crystal	case	theory	theoretical energy gap between occupied and unoccupied states [eV]	total spin moment ms of the cell [Bohr magnetons]	largest atomic spin magnetic moment [Bohr magnetons]
As2Se3	neutral Se-on-As antisite in a sheet, 30-atom cell	HSE06@PBE	1.137	1	0.196